DFT results

triclinic Pu6VO12 in P-1, #2; r2SCAN+U; Pu 6d orbital occupancy per atom: 1.3; barycentre of the filled part of the Pu 6d band referenced to the Fermi energy: -5.10 eV; Pu 5f orbital occupancy per atom: 5.0; barycentre of the filled part of the Pu 5f band referenced to the Fermi energy: -1.99 eV; V 3d orbital occupancy per atom: 3.1; barycentre of the filled part of the V 3d band referenced to the Fermi energy: -2.76 eV
monoclinic Y6CO3N2 in C2/m, #12; r2SCAN meta-GGA; N 2p orbital occupancy per atom: 4.1; barycentre of the filled part of the N 2p band referenced to the Fermi energy: -3.93 eV
Cr2SnV3(PO4)6 in P1; r2SCAN+U; Cr 3d orbital occupancy per atom: 4.2; barycentre of the filled part of the Cr 3d band referenced to the Fermi energy: -3.13 eV; Sn 5s orbital occupancy per atom: 0.6; barycentre of the filled part of the Sn 5s band referenced to the Fermi energy: -10.71 eV; Sn 5p orbital occupancy per atom: 0.9; barycentre of the filled part of the Sn 5p band referenced to the Fermi energy: -8.18 eV
Cu2HgGeTe3S in Cm; r2SCAN+rVV10; Ge 4p orbital occupancy per atom: 2.4; Te 5s orbital occupancy per atom: 1.8; barycentre of the filled part of the Te 5s band referenced to the Fermi energy: -11.82 eV; Te 5p orbital occupancy per atom: 4.5; barycentre of the filled part of the Te 5p band referenced to the Fermi energy: -3.30 eV; S 3p orbital occupancy per atom: 4.8
tetragonal FePtP in P4/nmm, #129; r2SCAN meta-GGA; Fe 3d orbital occupancy per atom: 6.9; barycentre of the filled part of the Fe 3d band referenced to the Fermi energy: -2.49 eV; Pt 5d orbital occupancy per atom: 8.9; barycentre of the filled part of the Pt 5d band referenced to the Fermi energy: -3.81 eV; P 3p orbital occupancy per atom: 3.6; barycentre of the filled part of the P 3p band referenced to the Fermi energy: -5.80 eV
monoclinic BaMn2Si2O7 in C2/c, #15; r2SCAN+U; Ba 5p orbital occupancy per atom: 5.9; barium 5p band centre (filled states only, valence band top at zero): -11.81 eV; Mn 3d orbital occupancy per atom: 5.2; manganese 3d band centre (filled states only, valence band top at zero): -2.34 eV; Si 3p orbital occupancy per atom: 0.9; silicon 3p band centre (filled states only, valence band top at zero): -5.42 eV
monoclinic GaHSe in Cm, #8; r2SCAN+rVV10; Ga 4s orbital occupancy per atom: 1.1; gallium 4s band centre (filled states only, valence band top at zero): -6.26 eV; Ga 4p orbital occupancy per atom: 1.8; H 1s orbital occupancy per atom: 1.0; hydrogen 1s band centre (filled states only, valence band top at zero): -5.12 eV; Se 4p orbital occupancy per atom: 4.4
Sr2Pd6AsTe in Pmmn; r2SCAN meta-GGA; Pd 4d orbital occupancy per atom: 9.4; barycentre of the filled part of the Pd 4d band referenced to the Fermi energy: -2.94 eV; As 4s orbital occupancy per atom: 1.6; barycentre of the filled part of the As 4s band referenced to the Fermi energy: -12.26 eV; As 4p orbital occupancy per atom: 3.8; barycentre of the filled part of the As 4p band referenced to the Fermi energy: -4.15 eV
tetragonal Ca2Ag3InSn4 in P-4m2, #115; r2SCAN meta-GGA; Ag 4d orbital occupancy per atom: 9.8; barycentre of the filled part of the Ag 4d band referenced to the Fermi energy: -5.39 eV; In 5s orbital occupancy per atom: 1.1; barycentre of the filled part of the In 5s band referenced to the Fermi energy: -6.47 eV; In 5p orbital occupancy per atom: 2.2; barycentre of the filled part of the In 5p band referenced to the Fermi energy: -3.98 eV
orthorhombic Ba3Cu3Ga8 in Immm, #71; r2SCAN meta-GGA; Ga 4p orbital occupancy per atom: 2.5; barycentre of the filled part of the Ga 4p band referenced to the Fermi energy: -3.14 eV
KBa2MnCl8 in P-1; r2SCAN+U+rVV10; K 3p orbital occupancy per atom: 6.0; potassium 3p band centre (filled states only, valence band top at zero): -11.94 eV; Ba 5p orbital occupancy per atom: 6.0; barium 5p band centre (filled states only, valence band top at zero): -11.03 eV; Mn 3d orbital occupancy per atom: 5.1; manganese 3d band centre (filled states only, valence band top at zero): -3.74 eV
Hf2MoRu5B2 in P4/mbm; r2SCAN meta-GGA; Hf 5d orbital occupancy per atom: 2.8; barycentre of the filled part of the Hf 5d band referenced to the Fermi energy: -3.07 eV; Mo 4d orbital occupancy per atom: 5.0; barycentre of the filled part of the Mo 4d band referenced to the Fermi energy: -3.53 eV; Ru 4d orbital occupancy per atom: 7.2; barycentre of the filled part of the Ru 4d band referenced to the Fermi energy: -3.17 eV
monoclinic Hf6Co5Rh in C2/m, #12; r2SCAN meta-GGA; Hf 5d orbital occupancy per atom: 3.1; barycentre of the filled part of the Hf 5d band referenced to the Fermi energy: -2.40 eV; Co 3d orbital occupancy per atom: 7.9; barycentre of the filled part of the Co 3d band referenced to the Fermi energy: -1.96 eV; Rh 4d orbital occupancy per atom: 8.3; barycentre of the filled part of the Rh 4d band referenced to the Fermi energy: -3.14 eV
orthorhombic NH4CdCl3 in Pnma, #62; r2SCAN+rVV10; Cl 3p orbital occupancy per atom: 5.7; chlorine 3p band centre (filled states only, valence band top at zero): -1.12 eV
CsHgAsS3 in P21/c; r2SCAN+rVV10; As 4p orbital occupancy per atom: 2.9; S 3p orbital occupancy per atom: 4.8; sulfur 3p band centre (filled states only, valence band top at zero): -1.99 eV
Sr2Pd4AgIn3 in P-4m2; r2SCAN meta-GGA; In 5p orbital occupancy per atom: 2.2; barycentre of the filled part of the In 5p band referenced to the Fermi energy: -2.45 eV
Y2AuGa2 in C2/m; r2SCAN meta-GGA; Y 4d orbital occupancy per atom: 2.0; barycentre of the filled part of the Y 4d band referenced to the Fermi energy: -2.15 eV; Au 5d orbital occupancy per atom: 9.5; barycentre of the filled part of the Au 5d band referenced to the Fermi energy: -5.20 eV; Ga 4s orbital occupancy per atom: 1.2; barycentre of the filled part of the Ga 4s band referenced to the Fermi energy: -6.48 eV
trigonal Ba3BiFe2O9 in P-3m1, #164; r2SCAN+U; Fe 3d orbital occupancy per atom: 5.6; barycentre of the filled part of the Fe 3d band referenced to the Fermi energy: -6.13 eV; O 2p orbital occupancy per atom: 5.2; barycentre of the filled part of the O 2p band referenced to the Fermi energy: -2.37 eV
tetragonal Rb3MnF7 in P4/mbm, #127; r2SCAN+U; Rb 4p orbital occupancy per atom: 6.0; rubidium 4p band centre (filled states only, valence band top at zero): -7.89 eV; Mn 3d orbital occupancy per atom: 4.6; manganese 3d band centre (filled states only, valence band top at zero): -4.54 eV; F 2p orbital occupancy per atom: 5.7; fluorine 2p band centre (filled states only, valence band top at zero): -2.73 eV
orthorhombic C12H16Cu2N8 in Fdd2, #43; r2SCAN+rVV10; Cu 3d orbital occupancy per atom: 9.6; copper 3d band centre (filled states only, valence band top at zero): -0.91 eV; C 2p orbital occupancy per atom: 2.7; carbon 2p band centre (filled states only, valence band top at zero): -5.78 eV; N 2p orbital occupancy per atom: 3.2; nitrogen 2p band centre (filled states only, valence band top at zero): -5.29 eV
monoclinic NaLiThS3 in P21/m, #11; r2SCAN meta-GGA; Th 6d orbital occupancy per atom: 2.3; Th 5f orbital occupancy per atom: 0.7; thorium 5f band centre (filled states only, valence band top at zero): -1.01 eV; S 3p orbital occupancy per atom: 4.9; sulfur 3p band centre (filled states only, valence band top at zero): -1.37 eV
orthorhombic LiCu2BP2O8(OH)2 in P212121, #19; r2SCAN+U; Cu 3d orbital occupancy per atom: 9.2; copper 3d band centre (filled states only, valence band top at zero): -3.14 eV; H 1s orbital occupancy per atom: 0.3; hydrogen 1s band centre (filled states only, valence band top at zero): -6.94 eV; B 2p orbital occupancy per atom: 1.1; boron 2p band centre (filled states only, valence band top at zero): -6.44 eV
monoclinic AgTa2Te4 in Pm, #6; r2SCAN+rVV10; Ag 4d orbital occupancy per atom: 9.9; barycentre of the filled part of the Ag 4d band referenced to the Fermi energy: -4.31 eV; Ta 5d orbital occupancy per atom: 4.1; barycentre of the filled part of the Ta 5d band referenced to the Fermi energy: -2.24 eV; Te 5s orbital occupancy per atom: 1.8; barycentre of the filled part of the Te 5s band referenced to the Fermi energy: -11.47 eV
rhombohedral K2Sm2IrO7 in R-3c, #167; r2SCAN meta-GGA; O 2p orbital occupancy per atom: 4.9; oxygen 2p band centre (filled states only, valence band top at zero): -2.21 eV
triclinic C22H22CoN4O6 in P-1, #2; r2SCAN+rVV10; N 2p orbital occupancy per atom: 3.3; nitrogen 2p band centre (filled states only, valence band top at zero): -4.83 eV; H 1s orbital occupancy per atom: 0.6; hydrogen 1s band centre (filled states only, valence band top at zero): -6.66 eV; Co 3d orbital occupancy per atom: 7.2; cobalt 3d band centre (filled states only, valence band top at zero): -1.81 eV
tetragonal Tl2MnSnSe4 in I-42m, #121; r2SCAN+rVV10; Tl 6s orbital occupancy per atom: 1.8; thallium 6s band centre (filled states only, valence band top at zero): -4.65 eV; Tl 6p orbital occupancy per atom: 1.0; Mn 3d orbital occupancy per atom: 5.3; manganese 3d band centre (filled states only, valence band top at zero): -2.86 eV; Sn 5s orbital occupancy per atom: 1.3
orthorhombic La4Ru2Rh in Fdd2, #43; r2SCAN meta-GGA; Rh 4d orbital occupancy per atom: 8.4; barycentre of the filled part of the Rh 4d band referenced to the Fermi energy: -2.10 eV
orthorhombic Mg9Pd11Ga4 in Cmmm, #65; r2SCAN meta-GGA; Pd 4d orbital occupancy per atom: 9.5; barycentre of the filled part of the Pd 4d band referenced to the Fermi energy: -3.41 eV; Ga 4s orbital occupancy per atom: 1.2; barycentre of the filled part of the Ga 4s band referenced to the Fermi energy: -7.35 eV; Ga 4p orbital occupancy per atom: 2.6; barycentre of the filled part of the Ga 4p band referenced to the Fermi energy: -3.61 eV
orthorhombic Sr3Ag4In4 in Immm, #71; r2SCAN meta-GGA; Ag 4d orbital occupancy per atom: 9.8; barycentre of the filled part of the Ag 4d band referenced to the Fermi energy: -5.02 eV; In 5s orbital occupancy per atom: 1.5; barycentre of the filled part of the In 5s band referenced to the Fermi energy: -5.38 eV; In 5p orbital occupancy per atom: 2.6; barycentre of the filled part of the In 5p band referenced to the Fermi energy: -2.02 eV
cubic Ra2YbPuO6 in Fm-3m, #225; r2SCAN+U; Pu 5f orbital occupancy per atom: 4.6; plutonium 5f band centre (filled states only, valence band top at zero): -1.77 eV; O 2p orbital occupancy per atom: 4.9; oxygen 2p band centre (filled states only, valence band top at zero): -2.22 eV
rhombohedral CrVS3 in R-3, #148; r2SCAN meta-GGA; Cr 3d orbital occupancy per atom: 4.7; chromium 3d band centre (filled states only, valence band top at zero): -2.55 eV; V 3d orbital occupancy per atom: 3.7; vanadium 3d band centre (filled states only, valence band top at zero): -2.08 eV; S 3p orbital occupancy per atom: 4.7; sulfur 3p band centre (filled states only, valence band top at zero): -3.43 eV
BaCuSn4 in Cmcm; r2SCAN meta-GGA; Ba 5p orbital occupancy per atom: 6.0; barycentre of the filled part of the Ba 5p band referenced to the Fermi energy: -13.97 eV; Cu 3d orbital occupancy per atom: 9.7; barycentre of the filled part of the Cu 3d band referenced to the Fermi energy: -3.63 eV; Sn 5s orbital occupancy per atom: 1.7; barycentre of the filled part of the Sn 5s band referenced to the Fermi energy: -7.00 eV